| Compound | Space group | Case | measured | Theory | Remark | Calculated band gap [eV] |
|---|---|---|---|---|---|---|
| BaLi₂SiO₄ | I4̄2m, no. 121 | +2% biaxial strain in the (100) plane | - | evGW@r2SCAN | - | 7.67 |
| orthorhombic TaLaO₄ | - | +2.25% shear strain between [001] and [100] | - | r²SCAN | - | 3.83 |
| Ti3GaN2 | P63/mmc | at 10 GPa | - | optB88-vdW | - | 0.00 |
| La₅BaSe₈ | I4̄, no. 82 | - | - | LDA | - | 0.00 |
| V4CrCN4 | I4mm | - | - | GGA-PBEsol | - | 0.00 |
| CoGe₂ | C2/m, no. 12 | +2% biaxial strain in the (001) plane | unstrained CoGe2 (phase not stated): band gap = 0 eV (metallic, no gap) | HISS | - | 0.00 |
| RuTeCl | P1̄, no. 2 | - | - | N12 | doubtful: the cells may differ in a second way, such as a distortion that only some of them made, so their differences needn't come from the stated change | 0.00 |
| CuPt₉Cr₂ | I4/mmm, no. 139 | I4/mmm order with 67% unlike pairs | - | r²SCAN | - | 0.00 |
| SnGa₄Sb₂Te | Fmm2, no. 42 | +1.6% biaxial strain in the (001) plane | - | r2SCAN+D3(BJ) | - | 0.00 |
| VNa₃Te₄ | P4̄3m, no. 215 | on the lattice of Ag3VTe4 | - | B1WC | - | 1.68 |
| SnTiScN | P3̄m1, no. 164 | - | - | LDA (VWN) | - | 0.00 |
| Ni₃SrB | Imma, no. 74 | - | - | HISS | - | 0.00 |
| tetragonal TiCaO₃ perovskite | - | -1.5% uniaxial strain along [001] | unstrained TiCaO3 (Pnma): band gap = 3.62 eV | SCAN0 | - | 4.89 |
| SnCuS₃ | P2₁/m, no. 11 | - | - | vdW-DF-C09 | - | 0.00 |
| ZnLi₂Br₂I₂ | P1, no. 1 | - | - | optB88-vdW | - | 3.31 |
| Zr₃Hf₂N₄ | P3̄m1, no. 164 | at 6 GPa | - | GGA-PBEsol | - | 0.00 |
| ZrNiLa₂O₆ | R3̄, no. 148 | - | - | HSE | not the ground state | 4.96 |
| CuOI | Pna2₁, no. 33 | - | - | r2SCAN+D3(BJ) | doubtful: the gap is so narrow that the bands may be crossed or inverted | 0.08 |
| AlGa₃Se₂S₂ | P3m1, no. 156 | +2.4% uniaxial strain along [1-100], other dimensions held | - | HSEsol | - | 1.96 |
| Pb4STe3 | R-3m | R3m order with 12% unlike pairs | - | HSE | - | 0.83 |
| PtRhV₄ | F4̄3m, no. 216 | +3.6% biaxial strain in the (001) plane | - | LDA | - | 0.00 |
| Ag₂KPSe₄ | I222, no. 23 | on the lattice of KAu2PSe4 | - | HSE | - | 2.08 |
| YRu | Pm-3m | -0.75% uniaxial strain along [111] | - | MN12-SX | - | 0.00 |
| Pb₃Hg₂SSe₄ | R3m, no. 160 | - | - | HSE | - | 0.71 |
| Ni₈Pd₂CoMn | I4mm, no. 107 | - | - | HSE | - | 0.00 |
| IrLaMgGe₂ | I4̄m2, no. 119 | +3.6% uniaxial strain along [001] | - | TPSS | - | 0.00 |
| CdAg₃KC₆N₆ | P312, no. 149 | +1.5% biaxial strain in the (0001) plane, other dimensions held | - | r²SCAN | - | 2.78 |
| HfSSe | P63mc | +1.5% uniaxial strain along [1-100] | - | GW (G0W0@r2SCAN) | - | 1.76 |
| CuSb | P2₁/m, no. 11 | - | - | GGA-PBEsol | - | 0.00 |
| Sn₅RhU | P4/mmm, no. 123 | - | - | HSE | - | 0.00 |
| Al7P2AsSb4 | R3m | - | - | HSE | - | 1.04 |
| CSe₂ | P4₂/mnm, no. 136 | started as P41212 | - | HISS+SOC | - | 2.72 |